DFT results

MnPtFe6 [#187] by rev-vdW-DF2 => magnetic moment 2.47 μB per atom
Au2CuAlTe4 [#39] by MS-B86bl (remark: doubtful: it includes the strain energy of another functional's geometry) => energy relative to the I-42m order 6.169 meV/atom
Nb4AlC3 MAX phase by rev-vdW-DF2 => density of states within about 0.4 eV of the Fermi level 0.316 states/eV per atom
Y2SnTe4 [#8], at 1.5 GPa by r2SCAN => hole mass (harmonic mean over directions) 0.725 m_e
TlGeP [#156] by PET-OMat-S (machine-learned potential) => lowest optical phonon at the zone centre (negative if imaginary) 30.29 cm⁻¹
LaLuPBi [#160] by WC => density of states within about 0.2 eV of the Fermi level 0.220 states/eV per atom, mean Fermi velocity 5.562 10⁵ m/s
KInC2O6 [#148] by mBEEF => onset of strong absorption (10 per μm) 5.306 eV, reflectance at 589 nm 5.994 %, refractive index at 589 nm 1.648, extinction coefficient at 589 nm 0.000, refractive index at 193 nm 1.821, extinction coefficient at 193 nm 0.329
W3MoSe6Te2 [#25], +6.75% shear strain between [010] and [001] by r²SCAN+D3(BJ) => electron effective mass 0.59 electron masses
bismuth telluride [#11] by HSE06 => onset of strong absorption (10 per μm) 1.559 eV, reflectance at 589 nm 56.32 %, refractive index at 589 nm 6.009, extinction coefficient at 589 nm 2.429, refractive index at 193 nm 1.058, extinction coefficient at 193 nm 1.186; vs measured: Bi2Te3 (R-3m): refractive index = 9 (at 15000 nm)
LaAgSe [#129] by PET-MAD-S 1.6 (machine-learned potential) (remark: without LO-TO splitting) => highest zone-center phonon 185 cm⁻¹
Sn4Mg4Te3Se5 [#35] by r²SCAN+rVV10 => volume 30.9 Å³ per atom
Sr2CoPd3Ga4 [#115] by PBEsol => lattice constant a 4.268 Å, lattice constant c 10.36 Å, density 7.326 g/cm³, mean distance to the nearest neighbour 2.656 Å
TiVO4 [#119], +1.5% biaxial strain in the (001) plane by HSE06 => calculated band gap 0.00 eV
TiSn2O6 [P-31m], P-31m order with 67% unlike pairs by MACE-MPA-0 (machine-learned potential) => volume 11.7 Å³ per atom
V3Cr5 [#123], -1% biaxial strain in the (110) plane by rMS-RPBEl => density of states within about 0.2 eV of the Fermi level 0.618 states/eV per atom
Rb2ZrI3Br3 [#166], at 2 GPa by HSE06 => calculated smallest direct gap 2.637 eV